DFT results

Ge dangling-bond defect of the Ge_2O≡Ge type near the interface of HfO2 on Ge(001) (0.4 Å into the Ge from interface 2, the lower (001) face of Ge against HfO2, total charge 0, reaction: Ge-H + H′2 → Ge-H′ + HH′) was studied in r2SCAN+rVV10 (remark: one path at one site in one model; an end point may not be fully relaxed; more than one step, with one saddle converged; not checked against measurements), where its TS energy vs. isolated neutral passivated site + H2(g) equals 1.04 eV.
a two-Si-backed N dangling-bond trap near Si3N4 on polar-face Al0.25Ga0.75N (4.8 Å into the amorphous Si3N4 from interface 2, the N face, (000-1), of Al0.25Ga0.75N against Si3N4, total charge 0, reaction: N-H + H′2 → N-H′ + HH′) was studied in RPBE (remark: one path at one site in one model; more than one step, with one saddle converged; HSE06 and r2SCAN have different tops; not checked against measurements), where its TS energy vs. isolated neutral passivated site + H2(g) equals 2.59 eV.